{"compound": "polar orthorhombic (Pca21) HfO₂ with Al on 6.25% of the cation sites and H on 3.12% of the anion sites", "system": "cell and ions relaxed to zero stress, single Hf₃₀Al₂O₆₂H₂ SQS cell, single-domain state, 1 along the long axis, 3 along P measured from the fluorite phase", "method": "DFT (PBEsol)", "remark": "not checked against measurements", "C44 [GPa]": 90, "C55 [GPa]": 77, "C66 [GPa]": 120}